Simulation summary

Crystal	Symmetry	Case	Functional	Result
AlAg	R-3m	-	DFT-r2SCAN	density of states within about 0.2 eV of the Fermi energy 0.294 states/eV per atom; ⟨v_F⟩ 10.47 10⁵ m/s
Al1 Cr1 Nb1	#38	-	DFT-PBE	formation energy from the elements -0.19 eV per atom
Bi1 Sb1 Se1 Te2	#8	+3% equibiaxial strain in (001)	r²SCAN+D3(BJ)	calculated energy band gap 0.51 eV
As4 Ge3	#220	+0.8% equibiaxial strain in (001)	DFT-r2SCAN	volume per atom 23.3 Å³/atom